DFT results

compound, system, functional, remark, result
Al_6 cluster on the clean TiN(100) surface, "most stable cluster geometry obtained, surface reaction not included", RPBE, "the same calculation in r2SCAN+rVV10 missed its lab check; a larger cell may hold a lower, longer shape", "reaction energy for cluster(N) → cluster(N−1) + isolated adatom, all adsorbed 0.87 eV"
Cu_5 adsorbed on Si(100)-(2×1) with every dimer terminated as OH–Si–Si–H and all OH ends on the same side of the row, "most stable cluster geometry obtained, surface reaction not included", rev-vdW-DF2, the same calculation in r2SCAN+rVV10 missed its lab check; an atom lies within the surface; may include a change of the surface itself; includes the cost of raising sunken adatoms to the surface; rests on an intact structure that is metastable against reacting with the surface, "reaction energy for cluster(N) → cluster(N−1) + isolated adatom, all adsorbed 0.74 eV"
"a 5-atom Pt cluster on bare cubic TaN(100), distorted", "lowest form found, unreacted with the surface", RPBE, "the same calculation in r2SCAN+rVV10 missed its lab check; rests on an intact structure that is metastable against reacting with the surface; a soft, vacancy-free slab, unlike the real crystal", "reaction energy for cluster(N) → cluster(N−1) + isolated adatom, all adsorbed 0.77 eV; fragmentation energy into adsorbed clusters of 3 and 2 atoms 1.08 eV"
"a 6-atom W cluster on a free monolayer of MoS2, with one top S in 16 missing", "lowest form found, unreacted with the surface", r2SCAN+rVV10, this method missed its lab check; each separated part has a vacancy of its own; rests on an intact structure that is metastable against reacting with the surface; the program warned about an electronic state, "reaction energy for cluster(N) → cluster(N−1) + isolated adatom, all adsorbed 0.84 eV; fragmentation energy into adsorbed clusters of 4 and 2 atoms 2.05 eV; fragmentation energy into adsorbed clusters of 3 and 3 atoms 2.61 eV"